Within TASK, rhombohedral ScCuSe2 (No. 166) is found to have an electron effective mass of 0.93 m0.
orthorhombic RbScGaF7 (No. 38) (+1.2% strain applied along the [001] axis) was studied in DFT (PBEsol), where its E(ε) − E(0) equals 0.304 meV atom⁻¹ and its σ_uniaxial (tensile > 0) equals 1.040 GPa.
V3WCN2 (Imm2) (+2.4% biaxial strain in the (010) plane) was studied in MS1, where its DOS within ~0.2 eV of E_F equals 0.595 states/eV per atom.
rhombohedral PbBi2HfO6 (No. 146) was studied in MACE-MPA-0+D3(BJ) (machine-learned potential), where its E_f equals -2.04 eV/atom.